DFT results

At the transition-state theory on optB88-vdW//r²SCAN+rVV10 level, HfCl4 adsorbed on a full inhibitor layer of 2,2,6,6-tetramethyl-3,5-heptanedione (enol) (bound by Hthd + OH* → C11H19O2* + H2O; 1.4 per nm²), less one molecule per cell, on a-SiO2 slab with 4.1 surface OH per nm² (1.45 nm² cell, gas at 10 Pa) (remark: not checked against measurements; one patch of a glass that a learned potential made; the slab has a lower form; with estimated vibrations) shows a log10(equilibrium coverage) of the molecularly adsorbed species at 250 °C, as a fraction of sites and with reactions neglected of -0.1.